hybrid DFT (HSE06) gives Hf1 La1 N3 Ta1 [P21/m] a calculated band gap including spin-orbit coupling of 0.00 eV.
hybrid DFT (HSE06) predicts that Ag1 At1 Cd2 O6 [R3] has a calculated band gap including spin-orbit coupling of 0.00 eV.
DFT (r2SCAN) predicts that K4 Na1 O8 Pu3 [R-3m] has a calculated band gap including spin-orbit coupling of 0.00 eV.
hybrid DFT (HSE06) gives Au1 Bi1 Sr1 [P63mc] a calculated band gap including spin-orbit coupling of 0.00 eV.
hybrid DFT (HSE06) predicts that Ac1 As1 Pd1 [P63/mmc] has a calculated band gap including spin-orbit coupling of 0.00 eV.
hybrid DFT (HSE06) predicts that BiSnSe [Cm] has a calculated band gap including spin-orbit coupling of 0.00 eV.
r2SCAN+rVV10 gives Pd2TeSe3 [C2/m] a calculated band gap including spin-orbit coupling of 0.00 eV.
r2SCAN+rVV10 predicts that C4 I15 La10 [P-1] has a calculated band gap including spin-orbit coupling of 0.00 eV.